We ran r2SCAN on an O vacancy near the interface of monoclinic HfO2(001) on amorphous SiO2 (1.7 Å from interface 2 on the m-HfO2 side, 3-fold Hf-coordinated site) (remark: one site in one model; the same calculation in HSE06 missed its lab check) and found that its E_t − E_V (+1/0, m-HfO2) is 3.41 eV.